| compound | case | functional | remark | bulk modulus K (VRH) [GPa] | VRH shear modulus [GPa] |
|---|---|---|---|---|---|
| Hf0.5Zr0.5O2 (polar orthorhombic, No. 29) doped with Gd on 6.25% of cation sites and F on 3.12% of anion sites | fully relaxed, single Hf15Zr15Gd2O62F2 SQS | LDA | not checked against measurements | 225 | 109 |
| (Sc, Nb) co-doped monoclinic HfO2 (P21/c) with 12.5% Sc and 12.5% Nb on the cation sites | fully relaxed, single Hf24Sc4Nb4O64 SQS | r2SCAN+rVV10 | not checked against measurements | 182 | 99 |
| Sr-doped polar orthorhombic HfO2 (Pca2₁) with Sr on 6.25% of cation sites, compensating vacancies on 3.12% of O sites, and the dopants filling adjacent cation planes normal to b in turn | Hf30Sr2O62 periodic cell, no epitaxial constraint, relaxed lattice | LDA | not checked against measurements | 214 | 104 |
| Mn-doped m-Hf0.5Zr0.5O2 (P21/c), 3.12 cat% Mn, with 1.56% compensating O vacancies | fully relaxed, single Zr16Hf15MnO63 SQS | r2SCAN+rVV10 | not checked against measurements | 184 | 94 |
| O-deficient orthorhombic Pca2_1 ZrO2 with uncompensated vacancies on 4.69% of the O sites | Zr32O61 periodic cell, no epitaxial constraint, relaxed lattice | HSE06 | not checked against measurements | 198 | 105 |
| monoclinic (P21/c) ZrO2 with La on 12.5% of the cation sites, Si on 6.25% of the cation sites and compensating vacancies on 3.12% of the O sites | stress-free, one quasi-random Zr26La4Si2O62 cell | r2SCAN+rVV10 | not checked against measurements | 160 | 74 |
| Gd+Ta co-substituted ZrO2 with the tetragonal P42/nmc structure (cation-site fractions: 6.25% Gd, 6.25% Ta) | fully relaxed, single Zr28Gd2Ta2O64 SQS | r2SCAN+rVV10 | not checked against measurements | 185 | 66 |
| La+Mo co-substituted HfO2 with the tetragonal P42/nmc structure (cation-site fractions: 6.25% La, 3.12% Mo) | fully relaxed, single Hf29La2MoO64 SQS | r2SCAN+rVV10 | not checked against measurements; the tetragonal cell is distorted, and is tetragonal only on average | 207 | 71 |